First-principles data

[MACE-MPA-0 (machine-learned potential)] cubic NiSnGe (nickel tin germanide) (space group F4̄3m, no. 216): highest zone-center phonon frequency of the computed cell = 196.7 cm-1, ΔE_mix vs. Fm3̄m NiSn₂ and Fm3̄m NiGe₂ = 15.74 meV/atom
[PET-OMat-S (machine-learned potential)] triclinic intermetallic ScAu₄Zn (space group P1̄, no. 2): highest zone-center phonon frequency of the computed cell = 231.8 cm-1
[r2SCAN+D3(BJ)] MgBiSbF12 (space group P1): highest zone-center phonon frequency of the computed cell = 693.4 cm-1, ΔE_mix vs. P1̄ MgBi₂F₁₂ and P1̄ MgSb₂F₁₂ = 0.449 meV/atom
[HSE06] monoclinic Pb₅SnS₆ (lead tin sulfide) (space group C2/m, no. 12): highest zone-center phonon frequency of the computed cell = 237.1 cm-1
[r2SCAN] orthorhombic MgGeZn₂SO₃ (space group Pmm2, no. 25): highest zone-center phonon frequency of the computed cell = 644.4 cm-1
[MACE-MPA-0+D3(BJ) (machine-learned potential)] orthorhombic GaAlTeS₂ (space group Cmc2₁, no. 36): highest zone-center phonon frequency of the computed cell = 353.9 cm-1
[r2SCAN] monoclinic Cs₂KAu₃Br₆ (cesium potassium gold bromide) (space group C2/m, no. 12): highest zone-center phonon frequency of the computed cell = 246.6 cm-1, ΔE_mix vs. R3̄m KAuBr₂ and R3̄m CsAuBr₂ = 1.557 meV/atom
[r2SCAN+D3(BJ)] triclinic Ra₃Sr₃S₂O₄ (space group P1̄, no. 2): highest zone-center phonon frequency of the computed cell = 371.8 cm-1
[r2SCAN] tetragonal SnSiS₄ (space group I4̄, no. 82): highest zone-center phonon frequency of the computed cell = 544.2 cm-1, ΔE_mix vs. I4̄2d SiS₂ and I4̄2d SnS₂ = -18.11 meV/atom
[SevenNet-l3i5+D3(BJ) (machine-learned potential)] monoclinic MgZn₃Hg₂O₆ (magnesium zinc mercury oxide) (space group Pm, no. 6): highest zone-center phonon frequency of the computed cell = 692.1 cm-1, ΔE_mix vs. R3̄m Zn₂HgO₃ and R3̄m Mg₂HgO₃ = 1.110 meV/atom
[SevenNet-0 (machine-learned potential)] rock-salt LaS (space group Fm3̄m, no. 225): highest zone-center phonon frequency of the computed cell = 246.7 cm-1
[r2SCAN] 2H delafossite AuAlO₂: highest zone-center phonon frequency of the computed cell = 796.5 cm-1
[PET-OMat-S (machine-learned potential)] hexagonal Ca₂ZnTe₃ (calcium zinc telluride) (space group P6₃22, no. 182): highest zone-center phonon frequency of the computed cell = 231.3 cm-1
[r2SCAN] RbLiCdSe2 (space group I-4m2): highest zone-center phonon frequency of the computed cell = 337.0 cm-1
[PET-OMat-S (machine-learned potential)] SrAu2ZnAl2 (space group C2/m): highest zone-center phonon frequency of the computed cell = 282.1 cm-1
[r2SCAN] monoclinic Na₂SrBr₄ (sodium strontium bromide) (space group C2/m, no. 12): highest zone-center phonon frequency of the computed cell = 175.7 cm-1
[PBEsol] MgZnBe2Se4 (space group I-4): highest zone-center phonon frequency of the computed cell = 515.8 cm-1, ΔE_mix vs. I4̄2d MgBeSe₂ and I4̄2d ZnBeSe₂ = 6.551 meV/atom, hole eff. mass (directional harmonic avg.) = 0.369 m₀, G_VRH = 32.03 GPa, E_Hill = 82.78 GPa, VRH Poisson's ratio = 0.292
[HSE06+D3] tetragonal BeS (beryllium sulfide) (space group P4/nmm, no. 129): highest zone-center phonon frequency of the computed cell = 713.7 cm-1
[r2SCAN] hexagonal Rb₃CO₃F (space group P6₃/m, no. 176): highest zone-center phonon frequency of the computed cell = 1406 cm-1
[r2SCAN] monoclinic SrCa₂In₂As₄ (strontium calcium indium arsenide) (space group C2/m, no. 12): highest zone-center phonon frequency of the computed cell = 225.1 cm-1, ΔE_mix vs. C2/m Sr₃In₂As₄ and C2/m Ca₃In₂As₄ = 5.610 meV/atom
[r2SCAN] Cs3RbK2Au3Cl3 (space group Cm): highest zone-center phonon frequency of the computed cell = 124.2 cm-1, ΔE_mix vs. R3m CsRbAuCl and R3m CsKAuCl = 0.880 meV/atom
[rVV10] 1T-HfSe2 (space group P-3m1): highest zone-center phonon frequency of the computed cell = 206.4 cm-1
[PBEsol] Sn3SiGe (space group R3m): highest zone-center phonon frequency of the computed cell = 351.7 cm-1, ΔE_mix vs. R3m Sn₃Ge₂ and R3m Sn₃Si₂ = 2.894 meV/atom
[r2SCAN] NaLa2TaS3O3 (space group Pc): highest zone-center phonon frequency of the computed cell = 650.0 cm-1
[PBEsol] Zn6S2TeSe3 (space group P1): highest zone-center phonon frequency of the computed cell = 310.8 cm-1, ΔE_mix vs. Cc Zn₃SSe₂ and Cc Zn₃STe₂ = 7.909 meV/atom, hole eff. mass (directional harmonic avg.) = 0.278 m₀
[HSE06] tetragonal KClF (space group I4/mmm, no. 139): highest zone-center phonon frequency of the computed cell = 495.8 cm-1
[PBEsol] rhombohedral AgNO₃ (space group R3̄c, no. 167): highest zone-center phonon frequency of the computed cell = 1308 cm-1
[PBEsol] černýite (Cu₂CdSnS₄): highest zone-center phonon frequency of the computed cell = 338.8 cm-1
[HSE06] monoclinic SrCaZn₂Te₂O₁₀ (space group C2, no. 5): highest zone-center phonon frequency of the computed cell = 821.2 cm-1
[PET-MAD-S 1.6 (machine-learned potential)] monoclinic Fr₂CuAgSO₃ (space group Cm, no. 8): highest zone-center phonon frequency of the computed cell = 622.9 cm-1
[SevenNet-l3i5 (machine-learned potential)] tetragonal Hf₂ZrPbO₈ (hafnium zirconium lead oxide) (space group I4̄, no. 82): highest zone-center phonon frequency of the computed cell = 675.7 cm-1
[PBEsol] monoclinic HfSn₃O₈ (hafnium tin oxide) (space group P2, no. 3): highest zone-center phonon frequency of the computed cell = 728.1 cm-1, ΔE_mix vs. Pbcn SnO₂ and Pbcn HfO₂ = 9.377 meV/atom